Computed values

formula	space group	system	theory	result
4H-SiC	P63mc	C on Si's site next to Mg on Si's site, 4H polytype, charge +1, spin 3/2, on the hexagonal site of Si and the quasi-cubic site of Si, about Cs symmetry, nucleus: C with 3 C at 1.42 to 1.55 Å, part of the defect, 2.71 Å from the atom with the most spin	DD-PBE0 on HSE06 geometries	carbon-13 contact hyperfine coupling 2.37 MHz; dipolar part of the ¹³C hyperfine interaction, (A∥ − A_iso)/2 -0.79 MHz; atomic spin population (Voronoi partitioning) -0.014 electrons
cubic diamond (C)	-	Be_C–Be_C pair, charge +1, spin 1/2, about Cs symmetry, nucleus: C with 3 C at 1.50 to 1.57 Å and 1 Be at 1.60 Å, 4.06 Å from the atom with the most spin	HSE	carbon-13 contact hyperfine coupling 25.1 MHz; dipolar part of the ¹³C hyperfine interaction, (A∥ − A_iso)/2 9.90 MHz; atomic spin population (Voronoi partitioning) 0.072 electrons; spin-up minus spin-down s occupation in the atom's PAW sphere 0.005 electrons; p-projected spin magnetization within the atom's PAW sphere 0.051 electrons
β-Si3N4	P63/m, no. 176	C_Si–Ti_Si pair, charge -1, spin 1/2, about Cs symmetry, nucleus: C with 3 N at 1.34 to 1.41 Å, part of the defect, 2.92 Å from the atom with the most spin	DD-PBE0 on HSE06 geometries	carbon-13 contact hyperfine coupling 23.0 MHz; dipolar part of the ¹³C hyperfine interaction, (A∥ − A_iso)/2 1.65 MHz; atomic spin population (Voronoi partitioning) 0.008 electrons
α-Al2O3	R-3c, no. 167	C_O–F_O pair, charge 0, spin 1/2, about C1 symmetry, nucleus: C with 4 Al at 1.90 to 1.97 Å, part of the defect and with the most spin	HSE	carbon-13 contact hyperfine coupling 32.9 MHz; dipolar part of the ¹³C hyperfine interaction, (A∥ − A_iso)/2 64.9 MHz; atomic spin population (Voronoi partitioning) 0.731 electrons; spin-up minus spin-down s occupation in the atom's PAW sphere 0.017 electrons; p-projected spin magnetization within the atom's PAW sphere 0.363 electrons